Calculated properties

We ran AM05 on the (11-20) surface of Al2O3 (space group R3m) (7.5 Å film) (remark: doubtful: it includes the strain energy of another functional's geometry) and found that its surface energy is 1.85 J/m2. Experiment gives Al2O3 (phase not stated) a mean surface energy of 0.905 J/m² (face). When the (0 1 0) surface plane of AuCuSn2 (space group Pnnm) (3.6 Å thick) is calculated with WC (remark: doubtful: it includes the strain energy of another functional's geometry), the surface energy is 0.83 J/m2. When the (0 0 1) surface plane of Sc2AlN3 (space group Immm) (4.6 Å thick) is calculated with DFT-PBEsol, the surface energy is 3.16 J/m2. When the (100) surface of Hg3SeTe2 (space group I-4m2) (9.0 Å film) is calculated with DFT-PBEsol, the surface energy is 0.17 J/m2. When the (1 0 0) surface plane of NiAg2Cu3 (space group C2/m) (4.0 Å thick) is calculated with PET-OMat-S (machine-learned potential), the surface energy is 1.24 J/m2. We ran PET-OMAD-S (machine-learned potential) on the (11-20) surface plane of TaSiC2 (space group P3m1) (4.8 Å thick) and found that its surface energy is 2.26 J/m2. When the (100) surface of Cu3In2AlO6 (space group C2/m) (10.1 Å film) is calculated with MACE-MPA-0+D3(BJ) (machine-learned potential), the surface energy is 1.50 J/m2. When the (1 1 0) surface plane of RuNi (space group P4/mmm) (5.5 Å thick) is calculated with PW91 (remark: doubtful: it includes the strain energy of another functional's geometry), the surface energy is 2.50 J/m2. We ran MACE-MPA-0+D3(BJ) (machine-learned potential) on the (110) surface of Ba2YTaO6 (space group Fm-3m) (9.0 Å film) and found that its surface energy is 1.60 J/m2. When the (10-10) surface plane of wurtzite magnesium telluride (16.0 Å thick) is calculated with DFT (LDA) (remark: doubtful: it includes the strain energy of another functional's geometry), the surface energy is 0.38 J/m2. We ran DFT (r2SCAN) on the (1 0 0) surface plane of orthorhombic zinc silicon nitride (5.2 Å thick) and found that its surface energy is 1.91 J/m2. When the (1 0 0) surface plane of SrPd2As2 (space group I4/mmm) (8.7 Å thick) is calculated with DFT (LDA) (remark: doubtful: it includes the strain energy of another functional's geometry), the surface energy is 0.97 J/m2. We ran DFT-PBE on the (11-20) surface plane of 1H-CaAlSi (space group P-6m2) (4.2 Å thick) and found that its surface energy is 1.01 J/m2. We ran DFT-PBE on the (0 1 0) surface plane of SnGeN2 (space group Ima2) (3.9 Å thick) and found that its surface energy is 0.96 J/m2. When the (0 0 1) surface plane of ruthenium(IV) oxide (RuO2) (space group P42/mnm) (10.8 Å thick) is calculated with DFT-PBE (remark: doubtful: it includes the strain energy of another functional's geometry), the surface energy is 1.67 J/m2. We ran DFT-PBE on the (1 1 0) surface plane of beta-LiAg (space group Pm-3m) (9.0 Å thick) and found that its surface energy is 0.62 J/m2. We ran SevenNet-l3i5 (machine-learned potential) on the (11-20) surface plane of ZrTi2 (space group P-6m2) (7.0 Å thick) and found that its surface energy is 1.27 J/m2. When the (11-20) surface plane of RuNiGe4 (space group R-3m) (6.1 Å thick) is calculated with DFT-PBE, the surface energy is 0.89 J/m2. We ran PET-MAD-S 1.6 (machine-learned potential) on the (1 0 1) surface plane of defect stannite zinc thiogallate (9.3 Å thick) and found that its surface energy is 0.63 J/m2. When the (0 0 1) surface plane of SnHf3O8 (space group Immm) (3.4 Å thick) is calculated with DFT-PBE (remark: doubtful: it includes the strain energy of another functional's geometry), the surface energy is 2.12 J/m2. When the (0 1 0) surface plane of AlBP2 (space group Cm) (5.0 Å thick) is calculated with DFT-PBEsol, the surface energy is 1.08 J/m2. When the (11-20) surface plane of ZrTi3N4 (space group R-3m) (6.1 Å thick) is calculated with DFT-PBE, the surface energy is 2.56 J/m2. We ran RPBE on the (0 0 1) surface plane of B1 yttrium mononitride (12.1 Å thick) (remark: doubtful: it includes the strain energy of another functional's geometry) and found that its surface energy is 0.80 J/m2. We ran DFT-PBEsol on the (0 1 0) surface plane of gallium-I (15.3 Å thick) and found that its surface energy is 1.02 J/m2. Experiment gives Ga (Cmce) a mean surface energy of 0.77 J/m² (293 K). We ran DFT-PBEsol on the (10-10) surface plane of MgGdGa (space group P-62m) (6.3 Å thick) and found that its surface energy is 1.32 J/m2. When the (0 0 1) surface plane of B1 indium(III) nitride (20.9 Å thick) is calculated with DFT-PBEsol, the surface energy is 0.93 J/m2. We ran MACE-MPA-0 (machine-learned potential) on the (11-20) surface of NaCrSe2 (space group R-3m) (5.5 Å film) and found that its surface energy is 0.61 J/m2. When the (010) surface of SrCaZn4P4 (space group C2/m) (8.0 Å film) is calculated with PW91 (remark: doubtful: it includes the strain energy of another functional's geometry), the surface energy is 0.81 J/m2. When the (1 1 0) surface plane of fcc gold (5.7 Å thick) is calculated with PET-OMAD-S (machine-learned potential), the surface energy is 1.21 J/m2. When Au (Fm-3m) is measured, the mean surface energy is 1.4 J/m² (solid-vapor). When the (0 1 0) surface plane of MgZn3O4 (space group Amm2) (7.8 Å thick) is calculated with rigid-ion Morse (force field), the surface energy is 2.92 J/m2. We ran DFT-PBE on the (11-20) surface plane of CaGa2Sb2 (space group R-3m) (8.7 Å thick) and found that its surface energy is 0.55 J/m2. We ran DFT-PBE on the (1 0 0) surface plane of hafnium titanate (HfTiO4) (space group Pmn21) (3.9 Å thick) (remark: doubtful: it includes the strain energy of another functional's geometry) and found that its surface energy is 0.48 J/m2.